Calculated properties

transition-state theory on HSE06-D3(BJ)//r²SCAN+rVV10 gives the reaction O-H* + Ru(cymene)(chd) → O-Ru(cymene)(chd·H)* (Ru(cymene)(chd) = (1,3-cyclohexadiene)(p-cymene)ruthenium) on methyl-functionalized amorphous SiO2 (model of SiOCH) with 2.8 Si-CH3/nm² and 1.4 OH/nm² (1.45 nm² surface unit cell, gas-phase pressure of 10 Pa) (remark: r2SCAN+rVV10 missed its lab check on sticking probabilities; a lower path may exist; one patch of a glass that a learned potential made; the product can fall back, so it assumes a further step that takes 1 s; the slab may have a lower form) a base-10 logarithm of the per-site net rate in s⁻¹ at 150 °C, assuming no competing reactions of -10.2, a base-10 logarithm of the per-site net rate in s⁻¹ at 250 °C, assuming no competing reactions of -11.4, a base-10 logarithm of the per-site net rate in s⁻¹ at 350 °C, assuming no competing reactions of -12.2 and a base-10 logarithm of the per-site net rate in s⁻¹ at 450 °C, assuming no competing reactions of -12.7.